OH-terminated α-cristobalite SiO$_{2}$(101) with 4.9 single Si-OH groups per nm², gain peak (mostly the antisymmetric C-H stretch of CH3 bonded to C) in the infrared difference spectrum (after less before, reacting groups only, field normal to the surface, 20 cm-1 line width) of the step O-HfCl3* + iPrOH → O-HfCl2(OiPr)* + HCl (earlier: HfCl4 binds at O-H and loses Cl as HCl), 1.6 nm² cell by r2SCAN+rVV10 (remark: such values missed their lab check in r2SCAN+rVV10; the product may have lower forms) -> ν̃_harm 3103 1/cm